gas-phase dissociation GaMeBr2 → GaBr2 + CH3 | ωB97M-V//ωB97X-D3(BJ) (remark: not checked against measurements) | bond dissociation energy at 0 K: 3.11 eV
the gas-phase dissociation MoO(acac) → MoO + acac, acac: acetylacetonato | B2GP-PLYP-D3(BJ)//ωB97X-D3(BJ) (remark: not checked against measurements; a ground state's spin is unsure) | bond dissociation energy at 0 K: 5.34 eV
the gas-phase dissociation MoOCl4 → MoOCl3 + Cl | PBE0-D3(BJ)//ωB97X-D3(BJ) (remark: not checked against measurements) | bond dissociation energy at 0 K: 2.04 eV
unimolecular decomposition of CH2FCH=CH2 to CH2FCHCH + H in the gas phase, parent molecule: 3-fluoropropene | PBE0-D3(BJ)//ωB97X-D3(BJ) (remark: not checked against measurements) | bond dissociation energy at 0 K: 4.61 eV
gas-phase dissociation CMe → C + CH3 | B2GP-PLYP-D3(BJ)//ωB97X-D3(BJ) (remark: not checked against measurements) | bond dissociation energy at 0 K: 3.60 eV
F atom loss from gaseous C5F10O to form CF3C(O)C(CF3)2, parent molecule: perfluoro(3-methyl-2-butanone) | ωB97M-V//ωB97X-D3(BJ) (remark: not checked against measurements) | bond dissociation energy at 0 K: 4.44 eV
Cl atom loss from gaseous SiHFCl to form SiHF | PBE0-D3(BJ)//ωB97X-D3(BJ) (remark: not checked against measurements) | bond dissociation energy at 0 K: 3.57 eV
F atom loss from gaseous CF3OH to form CF2OH, parent molecule: trifluoromethanol | r2SCAN-D4//ωB97X-D3(BJ) (remark: not checked against measurements) | bond dissociation energy at 0 K: 5.30 eV
Cl atom loss from gaseous MgCl(NCO) to form Mg(NCO) | r2SCAN-D4//ωB97X-D3(BJ) (remark: not checked against measurements) | bond dissociation energy at 0 K: 4.70 eV
Br atom loss from gaseous SiCl2BrI to form SiCl2I | r2SCAN-D4//ωB97X-D3(BJ) (remark: not checked against measurements) | bond dissociation energy at 0 K: 3.69 eV
the gas-phase dissociation Hf(GeH3)Cl3 → Hf(GeH3)Cl2 + Cl | ωB97M-V//ωB97X-D3(BJ) (remark: not checked against measurements) | bond dissociation energy at 0 K: 5.42 eV
gas-phase dissociation VO(OiPr)3 → VO(OiPr)2 + OiPr | B2GP-PLYP-D3(BJ)//ωB97X-D3(BJ) (remark: not checked against measurements) | bond dissociation energy at 0 K: 4.26 eV
gas-phase dissociation IrMeCl → IrCl + CH3 | B2GP-PLYP-D3(BJ)//ωB97X-D3(BJ) (remark: not checked against measurements; a ground state's spin is unsure) | bond dissociation energy at 0 K: 2.68 eV
Cl atom loss from gaseous Ga(GeH3)Cl2 to form Ga(GeH3)Cl | PBE0-D3(BJ)//ωB97X-D3(BJ) (remark: not checked against measurements) | bond dissociation energy at 0 K: 4.19 eV
the gas-phase dissociation Mo(C2H4)(CO)2 → Mo(CO)2 + C2H4 | PBE0-D3(BJ)//ωB97X-D3(BJ) (remark: not checked against measurements; a ground state's spin is unsure) | bond dissociation energy at 0 K: 1.99 eV
O atom loss from gaseous SOF2 to form SF2 | B2GP-PLYP-D3(BJ)//ωB97X-D3(BJ) (remark: not checked against measurements) | bond dissociation energy at 0 K: 5.46 eV
I atom loss from gaseous BClI2 to form BClI | B2GP-PLYP-D3(BJ)//ωB97X-D3(BJ) (remark: not checked against measurements) | bond dissociation energy at 0 K: 3.36 eV
the gas-phase dissociation C2HCl3 → CHClCCl + Cl, parent molecule: trichloroethylene | CCSD(T)//ωB97X-D3(BJ) (remark: not checked against measurements) | bond dissociation energy at 0 K: 3.78 eV
gas-phase dissociation ZnEt2(thf) → ZnEt(thf) + C2H5, thf: tetrahydrofuran | ωB97M-V//ωB97X-D3(BJ) (remark: not checked against measurements) | bond dissociation energy at 0 K: 2.94 eV
gas-phase dissociation WOF4(OMe2) → WOF3(OMe2) + F | PBE0-D3(BJ)//ωB97X-D3(BJ) (remark: not checked against measurements) | bond dissociation energy at 0 K: 5.04 eV
Cl atom loss from gaseous GeCl2(OH)2 to form GeCl(OH)2 | B2GP-PLYP-D3(BJ)//ωB97X-D3(BJ) (remark: not checked against measurements) | bond dissociation energy at 0 K: 3.96 eV
gas-phase dissociation WMe6 → WMe5 + CH3 | B2GP-PLYP-D3(BJ)//ωB97X-D3(BJ) (remark: not checked against measurements) | bond dissociation energy at 0 K: 1.55 eV
the gas-phase dissociation ZrEt → Zr + C2H5 | ωB97M-V//ωB97X-D3(BJ) (remark: not checked against measurements; a ground state's spin is unsure; an atom's spin-orbit lowering may be too small) | bond dissociation energy at 0 K: 2.33 eV
the gas-phase dissociation C2H5Br → CH2BrCH2 + H, parent molecule: bromoethane | B2GP-PLYP-D3(BJ)//ωB97X-D3(BJ) (remark: not checked against measurements) | bond dissociation energy at 0 K: 4.13 eV